DFT results

At the r2SCAN+SOC level, In3AlN3As [P3m1] shows a density of states within about 0.4 eV of the Fermi level of 0.063 states/eV per atom.
According to DFT (PBEsol), a W atom occupying a Sc lattice site (W$_{Sc}$) (next to 2 As, 3 Sb and 1 Te) in monoclinic Sc$_4$Sb$_2$AsTe [P2/m] (1 out of 16) has a density of states within about 0.4 eV of the Fermi level of 0.371 states/eV per atom.
At the r2SCAN+SOC level, trigonal BaSrZn$_6$In [P3m1] shows a density of states within about 0.4 eV of the Fermi level of 0.454 states/eV per atom.
According to DFT (PBEsol), tetragonal Ti$_3$CoZn$_2$ [P4/mmm] has a density of states within about 0.4 eV of the Fermi level of 0.952 states/eV per atom.
According to HSE06 hybrid DFT, a Sb atom occupying a N lattice site (Sb$_{N}$) (site 1 of 3) in hexagonal Ta$_2$Nb$_4$CN$_5$ [P$\bar{6}$m2] (1 out of 20) has a density of states within about 0.4 eV of the Fermi level of 0.219 states/eV per atom.
According to v2-sregTM, a Ti atom occupying a Sc lattice site (Ti$_{Sc}$) in tetragonal LaSc$_2$In$_3$ [P4/mmm] (1 out of 8) has a density of states within about 0.4 eV of the Fermi level of 0.819 states/eV per atom.
According to rev-vdW-DF2, a Na atom occupying a Ru lattice site (Na$_{Ru}$) in tetragonal Ru$_2$Al$_3$ [I4/mmm] (1 out of 10) has a density of states within about 0.4 eV of the Fermi level of 0.325 states/eV per atom.
According to r2SCAN+SOC, a neutral In antisite on the Pd site (In$_{Pd}$) in tetragonal HfPdIn$_2$ [P4/mmm] (32-atom simulation cell) has a density of states within about 0.4 eV of the Fermi level of 0.365 states/eV per atom.
According to r2SCAN meta-GGA, a neutral Ni-on-Pd antisite in RhPdNiAl [F-43m] (32-atom cell) has a density of states within about 0.4 eV of the Fermi level of 0.719 states/eV per atom, a spin polarisation near the Fermi level of -61.63 %, a net spin moment of the cell of 8.357 μB and a largest spin moment on one atom of 0.917 μB.
At the DFT (PBEsol) level, filled skutterudite Ru₄NdSb₁₂ shows a density of states within about 0.4 eV of the Fermi level of 0.819 states/eV per atom, a spin polarisation near the Fermi level of 32.01 % and a largest spin moment on one atom of 3.163 μB.
According to r2SCAN+SOC, a Zn atom occupying an In lattice site (Zn$_{In}$) in rhombohedral SrPtAuIn [R3m] (1 out of 8) (remark: doubtful: the average over energy may be far from the value at the Fermi level itself, and can even change the other way) has a density of states within about 0.4 eV of the Fermi level of 0.386 states/eV per atom.
According to r2SCAN meta-GGA, a Zn atom occupying an Al lattice site (Zn$_{Al}$) (site 4 of 7) in monoclinic WAl$_4$ [Cm] (1 out of 24) has a density of states within about 0.4 eV of the Fermi level of 0.334 states/eV per atom.
According to DFT-LDA, a neutral vacant Fe site (Va$_{Fe}$) in hexagonal Fe$_3$Al$_2$Si [P6$_3$/mmc] (36-atom simulation cell) has a density of states within about 0.4 eV of the Fermi level of 0.795 states/eV per atom, a spin polarisation near the Fermi level of -23.09 %, a net spin moment of the cell of 20.43 μB and a largest spin moment on one atom of 1.353 μB.
At the r2SCAN-L level, a neutral Pd antisite on the Ni site (Pd$_{Ni}$) (site 2 of 2) in orthorhombic PdNi$_3$B$_2$ [Fmm2] (36-atom simulation cell) shows a density of states within about 0.4 eV of the Fermi level of 0.579 states/eV per atom.
According to HSE06 hybrid DFT, a neutral vanadium antisite on the Mo site in rhombohedral V$_3$Mo$_2$ [R$\bar{3}$m] (35-atom simulation cell) has a density of states within about 0.4 eV of the Fermi level of 0.766 states/eV per atom.
At the HSE06 hybrid DFT level, tetragonal Co$_4$PtNi$_{15}$ [P4/mmm] shows a density of states within about 0.4 eV of the Fermi level of 0.372 states/eV per atom, a spin polarisation near the Fermi level of -42.99 % and a largest spin moment on one atom of 2.320 μB.
At the HSE06 hybrid DFT level, a Cu atom occupying a Ga lattice site (Cu$_{Ga}$) in hexagonal GaAl$_5$ [P$\bar{6}$m2] (1 out of 4) (remark: doubtful) shows a density of states within about 0.4 eV of the Fermi level of 0.310 states/eV per atom.
At the DFT (PBEsol) level, tetragonal ScNbSi [P4/nmm] (remark: doubtful: the average over energy may be far from the value at the Fermi level itself, and can even change the other way) shows a density of states within about 0.4 eV of the Fermi level of 0.793 states/eV per atom.
At the HSEsol level, a neutral vacant Au site (Va$_{Au}$) (8-fold site) in tetragonal Y$_4$Au$_3$Zn [P4/mmm] (32-atom simulation cell) (remark: doubtful) shows a density of states within about 0.4 eV of the Fermi level of 0.469 states/eV per atom.
According to DFT-LDA, Y2Ir4Ge3Si [P-4m2] has a density of states within about 0.4 eV of the Fermi level of 0.489 states/eV per atom.
At the HSE06 hybrid DFT level, a Cr atom occupying a W lattice site (Cr$_{W}$) (site 1 of 3) in monoclinic Nb$_3$W$_3$Mo [Cm] (1 out of 12) shows a density of states within about 0.4 eV of the Fermi level of 0.524 states/eV per atom.
At the r2SCAN meta-GGA level, a neutral Al antisite on the Ag site (Al$_{Ag}$) (next to 4 Ag and 6 Al) in monoclinic YAg$_5$Al$_7$ [C2] (26-atom simulation cell) shows a density of states within about 0.4 eV of the Fermi level of 0.255 states/eV per atom.
At the HSE06 hybrid DFT level, an Y atom occupying a Ba lattice site (Y$_{Ba}$) in orthorhombic BaCoSi$_2$ [Pmmn] (1 out of 8) shows a density of states within about 0.4 eV of the Fermi level of 0.400 states/eV per atom.
According to HSE06 hybrid DFT, tetragonal V$_3$Cr$_2$Al [P4/mmm] has a density of states within about 0.4 eV of the Fermi level of 0.480 states/eV per atom.